First-principles data

crystal; case; functional; remark; mean length of the stretching bonds [Å]; Cartesian force constant between the bond's two atoms (along the bond) [eV/Å²]; share of the named motion in the band [%]
hydroxylated α-cristobalite SiO2(101) (single silanols, 4.9 OH/nm²); "band of the Si-O stretch of OH bonded to Si (mixed with the bend of OH bonded to Si; motion of the slab's own bonds; the higher in wavenumber of 2 such; 2 modes per cell) at the reacting site after the step O-Ru(C5H5)* + H2O + H2O → O-Ru(OH)* + CpH + H2O (earlier: RuCp2 binds at O-H and loses Cp as CpH), 1.6 nm² per periodic cell"; r2SCAN+rVV10; the product may have lower forms; 1.624; 26.7; 65